With r2SCAN+D3(BJ), we obtain for CdSn5O6 [#6] (under 2.5 GPa) a density of states within about 0.4 eV of the Fermi level of 0.064 states/eV per atom.
With SevenNet-l3i5 (machine-learned potential), we obtain for Ge4S3Se5 [C2] (-2% biaxial strain in the (001) plane) an energy relative to the unstrained cell of 2.945 meV/atom and a mean in-plane stress, positive in tension of -0.868 GPa.
Calculations on CoP3 skutterudite (biaxially strained by +1.5% in the (111) plane) with GGA-PBE yield an energy relative to the unstrained cell of 6.082 meV/atom and a mean in-plane stress, positive in tension of 4.569 GPa.
Calculations on Ta2O5 [#65] (ε_biax = +1% in the (001) plane, all other strains zero) with GGA-PBEsol (remark: doubtful) yield a mean electron mass of 0.40 m_e.